First-principles data

Within AM05, monoclinic Ca<sub>6</sub>O<sub>5</sub>F (010) [C2/m] (10.1 Å film) (remark: doubtful: it includes the strain energy of another functional's geometry) is found to have a surface energy per unit area of 1.41 J m-2. Within N12, monoclinic Ag<sub>2</sub>SiSe<sub>3</sub> (010) [P2<sub>1</sub>/c] (6.9 Å film) (remark: doubtful: it includes the strain energy of another functional's geometry) is found to have a surface energy per unit area of 0.15 J m-2. Within MEAM (force field), rhombohedral Pt<sub>3</sub>Cu (11-20) [R-3m] (8.2 Å film) is found to have a surface energy per unit area of 2.05 J m-2. Within hybrid DFT (HSE06), the (100) surface of Sn2HgBi2 [P4/mbm] (12.9 Å film) (remark: doubtful: it includes the strain energy of another functional's geometry) is found to have a surface energy per unit area of 0.22 J m-2. Within DFT (LDA), tetragonal MnFe<sub>2</sub>CoPt<sub>2</sub> (110) [P4mm] (3.7 Å film) (remark: doubtful: it includes the strain energy of another functional's geometry) is found to have a surface energy per unit area of 3.06 J m-2. monoclinic MgSc<sub>5</sub>N<sub>6</sub> (010) [C2/m] (14.2 Å film) was studied in hybrid DFT (HSE06) (remark: doubtful: it includes the strain energy of another functional's geometry), where its surface energy per unit area equals 2.73 J m-2. Within r2SCAN+D3(BJ)-ATM+SOC, orthorhombic Y<sub>2</sub>IrSi (010) [Amm2] (8.3 Å film) (remark: doubtful: it includes the strain energy of another functional's geometry) is found to have a surface energy per unit area of 1.57 J m-2. orthorhombic MgZr<sub>3</sub>Pt<sub>2</sub>PdAl<sub>2</sub> (110) [Amm2] (3.5 Å film) was studied in optPBE-vdW (remark: doubtful: it includes the strain energy of another functional's geometry), where its surface energy per unit area equals 1.72 J m-2. Within DFT (PBEsol), tetragonal Y<sub>3</sub>ScIn<sub>4</sub> (110) [P4/mmm] (7.7 Å film) is found to have a surface energy per unit area of 1.06 J m-2. rhombohedral Ta<sub>3</sub>Nb<sub>4</sub>Co<sub>6</sub> (10-11) [R-3m] (12.6 Å film) was studied in DFT (PBEsol), where its surface energy per unit area equals 3.16 J m-2. Within r2SCAN+rVV10, a (100) slab of tetragonal silver difluoride (AgF<sub>2</sub>) [I4/mcm] (8.3 Å film) is found to have a surface energy per unit area of 0.44 J m-2. rhombohedral WRuNiSi<sub>3</sub> (11-20) [R3m] (7.8 Å film) was studied in DFT (LDA) (remark: doubtful: it includes the strain energy of another functional's geometry), where its surface energy per unit area equals 2.03 J m-2. monoclinic Mg<sub>3</sub>S<sub>2</sub>Se (010) [Cc] (12.2 Å film) was studied in SCAN+rVV10, where its surface energy per unit area equals 0.69 J m-2. Within hybrid DFT (HSE06), trigonal Sr<sub>2</sub>Ag<sub>6</sub>Sn (11-20) [P-3m1] (11.9 Å film) (remark: doubtful: it includes the strain energy of another functional's geometry) is found to have a surface energy per unit area of 0.64 J m-2. tetragonal SrPd<sub>2</sub>Au<sub>4</sub> (100) [I4/mmm] (10.4 Å film) was studied in r2SCAN+SOC (remark: doubtful: it includes the strain energy of another functional's geometry), where its surface energy per unit area equals 1.07 J m-2. monoclinic Ca<sub>2</sub>La<sub>3</sub>Ir<sub>2</sub> (110) [C2/m] (3.7 Å film) was studied in SevenNet-0 (machine-learned potential), where its surface energy per unit area equals 0.58 J m-2. Within MS-B86bl, the (110) surface of GaSn2Sb [I-42d] (9.0 Å film) (remark: doubtful: it includes the strain energy of another functional's geometry) is found to have a surface energy per unit area of 0.52 J m-2. monoclinic Ti<sub>2</sub>Se<sub>3</sub> (010) [P2<sub>1</sub>/m] (8.8 Å film) was studied in r2SCAN+D3(BJ), where its surface energy per unit area equals 0.99 J m-2. Within vdW-DF, orthorhombic Ru<sub>5</sub>Pt<sub>2</sub> (010) [Immm] (7.6 Å film) (remark: doubtful: it includes the strain energy of another functional's geometry) is found to have a surface energy per unit area of 2.51 J m-2. Within MACE-MPA-0 (machine-learned potential), the (001) surface of SrPt4Ga2 [P42/mnm] (4.0 Å film) is found to have a surface energy per unit area of 1.17 J m-2. tetragonal YInBi<sub>2</sub> (110) [P4/mmm] (5.9 Å film) was studied in DFT (r2SCAN), where its surface energy per unit area equals 0.42 J m-2. Within DFT (PBEsol), the (100) surface of ThCr2Si2-type ErFe2Ge2 [I4/mmm] (3.9 Å film) is found to have a surface energy per unit area of 1.65 J m-2. trigonal SrPb<sub>2</sub>Te<sub>3</sub> (11-20) [P-3m1] (11.5 Å film) was studied in hybrid DFT (HSE06), where its surface energy per unit area equals 0.44 J m-2. Within HISS, tetragonal Nb<sub>2</sub>MoNi (110) [P4/mmm] (9.1 Å film) (remark: doubtful: it includes the strain energy of another functional's geometry) is found to have a surface energy per unit area of 2.49 J m-2. The (0001) surface of Mn3Ga4 [R-3m] (6.5 Å film) was studied in hybrid DFT (HSE06) (remark: doubtful: it includes the strain energy of another functional's geometry), where its surface energy per unit area equals 0.84 J m-2. Within DFT (r2SCAN), the (110) surface of Sc3TiIr4 [P4/mmm] (10.9 Å film) is found to have a surface energy per unit area of 2.01 J m-2. Within DFT (PBEsol), DyPd2In(110) [Fm-3m] (4.7 Å slab) is found to have a surface energy per unit area of 0.86 J m-2. Within HSE12, monoclinic Zn<sub>3</sub>Se<sub>2</sub>Te (010) [Cc] (12.3 Å film) (remark: doubtful: it includes the strain energy of another functional's geometry) is found to have a surface energy per unit area of 0.31 J m-2. Within PET-MAD-S 1.6 (machine-learned potential), CsIrS2(11-20) [P6_3/mmc] (5.6 Å slab) is found to have a surface energy per unit area of 0.71 J m-2. Within rMS-RPBEl, the (010) surface of CsS3 [P-1] (9.1 Å film) (remark: doubtful: it includes the strain energy of another functional's geometry) is found to have a surface energy per unit area of 0.00 J m-2. orthorhombic Ti<sub>3</sub>W (001) [Cmcm] (4.4 Å film) was studied in EAM (force field), where its surface energy per unit area equals 1.57 J m-2. Within r2SCAN+SOC, the (11-20) surface of LaRhCuZn [R3m] (6.4 Å film) (remark: doubtful: it includes the strain energy of another functional's geometry) is found to have a surface energy per unit area of 1.19 J m-2.